Computed values

We ran r²SCAN on Rb2AuF4 (space group P4/mmm) and found that its magnitude of C_Q(Au) is 300 MHz and its maximum gold nuclear quadrupole resonance (NQR) frequency is 150 MHz.
We ran r²SCAN on InAlO2 (space group R-3m) and found that its magnitude of C_Q(Al) is 4.47 MHz and its maximum aluminum nuclear quadrupole resonance (NQR) frequency is 1.34 MHz.
We ran r2SCAN+rVV10 on C18H18AuN6NaO2S6 (space group P-1) and found that its magnitude of C_Q(Au) is 263 MHz and its maximum gold nuclear quadrupole resonance (NQR) frequency is 140 MHz.
When Au3Mg (space group P6_3/mmc) is calculated with r²SCAN, the magnitude of C_Q(Au) is 84.3 MHz and the maximum gold nuclear quadrupole resonance (NQR) frequency is 47.0 MHz.
We ran r²SCAN on Ir2MgO6 (space group P4_2/mnm) and found that its magnitude of C_Q(Ir) is 374 MHz and its maximum iridium nuclear quadrupole resonance (NQR) frequency is 211 MHz.
When Sc2Ni3IrSn4 (space group P-4m2) is calculated with r²SCAN, the magnitude of C_Q(Ir) is 125 MHz and the maximum iridium nuclear quadrupole resonance (NQR) frequency is 62.3 MHz.
We ran r²SCAN on Sc4CuAu2Ga (space group R-3m) and found that its magnitude of C_Q(Au) is 4.64 MHz and its maximum gold nuclear quadrupole resonance (NQR) frequency is 2.32 MHz.
We ran r²SCAN on Hg4K3F12 (space group Im-3) and found that its magnitude of C_Q(Hg) is 79.4 MHz and its maximum mercury nuclear quadrupole resonance (NQR) frequency is 39.7 MHz.
When Au6SrBa8 (space group R-3) is calculated with r2SCAN+rVV10, the magnitude of C_Q(Au) is 61.8 MHz and the maximum gold nuclear quadrupole resonance (NQR) frequency is 31.1 MHz.
We ran r²SCAN on Rb6OsF12 (space group R-3) and found that its magnitude of C_Q(Os) is 30.5 MHz and its maximum osmium nuclear quadrupole resonance (NQR) frequency is 15.3 MHz.
When K2HgF5 (space group C2/c) is calculated with r²SCAN, the magnitude of C_Q(Hg) is 131 MHz and the maximum mercury nuclear quadrupole resonance (NQR) frequency is 71.4 MHz.
When Bi2AuK4Cs (space group P6_3/mmc) is calculated with r2SCAN+rVV10, the magnitude of C_Q(Au) is 617 MHz and the maximum gold nuclear quadrupole resonance (NQR) frequency is 308 MHz.
When Al3Ir2Ba2 (space group C2/m) is calculated with r²SCAN, the magnitude of C_Q(Ir) is 608 MHz and the maximum iridium nuclear quadrupole resonance (NQR) frequency is 347 MHz.
When IrPtCoO6 (space group P-31c) is calculated with r2SCAN+U, the magnitude of C_Q(Ir) is 174 MHz and the maximum iridium nuclear quadrupole resonance (NQR) frequency is 87.1 MHz.
When C13H9AuCl3N (space group P-1) is calculated with r2SCAN+rVV10, the magnitude of C_Q(Au) is 163 MHz and the maximum gold nuclear quadrupole resonance (NQR) frequency is 86.1 MHz.
When Ir2MoTa (space group P4/mmm) is calculated with r²SCAN, the magnitude of C_Q(Mo) is 1.22 MHz, the maximum molybdenum nuclear quadrupole resonance (NQR) frequency is 0.365 MHz, the principal component of the electric field gradient at the iridium site is 1.61 ×10²¹ V/m², the asymmetry parameter of the electric field gradient at Ir is 0.81, the magnitude of C_Q(Ir) is 31.7 MHz and the maximum iridium nuclear quadrupole resonance (NQR) frequency is 17.5 MHz.
When AuLaAsO (space group P4/nmm) is calculated with r²SCAN, the magnitude of C_Q(Au) is 29.7 MHz and the maximum gold nuclear quadrupole resonance (NQR) frequency is 14.9 MHz.
We ran r²SCAN on IrLaGe (space group P6_3/mmc) and found that its magnitude of C_Q(Ir) is 555 MHz and its maximum iridium nuclear quadrupole resonance (NQR) frequency is 277 MHz.
We ran r²SCAN on AuPd2Sr3 (space group Cmmm) and found that its magnitude of C_Q(Au) is 18.3 MHz and its maximum gold nuclear quadrupole resonance (NQR) frequency is 9.94 MHz.
We ran r²SCAN on PtIrCaGe2 (space group P4/nmm) and found that its magnitude of C_Q(Ir) is 239 MHz, its maximum iridium nuclear quadrupole resonance (NQR) frequency is 119 MHz, its principal component of the electric field gradient at the platinum site is -11.4 ×10²¹ V/m² and its asymmetry parameter of the electric field gradient at Pt is 0.00.
When AuKC2 (space group P4/mmm) is calculated with r²SCAN, the magnitude of C_Q(Au) is 1322 MHz, the maximum gold nuclear quadrupole resonance (NQR) frequency is 661 MHz, the principal component of the electric field gradient at the carbon site is -4.44 ×10²¹ V/m² and the asymmetry parameter of the electric field gradient at C is 0.00.
We ran r²SCAN on IrRh6Sc (space group P4/mmm) and found that its magnitude of C_Q(Ir) is 153 MHz and its maximum iridium nuclear quadrupole resonance (NQR) frequency is 76.5 MHz.
When IrMn2Ge (space group P4/mmm) is calculated with r²SCAN, the magnitude of C_Q(Ir) is 531 MHz and the maximum iridium nuclear quadrupole resonance (NQR) frequency is 271 MHz.
We ran r²SCAN on Zr6RuIr (space group I4/mmm) and found that its magnitude of C_Q(Ir) is 55.4 MHz and its maximum iridium nuclear quadrupole resonance (NQR) frequency is 27.7 MHz.